Calculated properties

YRh3Al2 in P6/mmm
functional: DFT-r2SCAN
cell volume per atom: 17 Å3/atom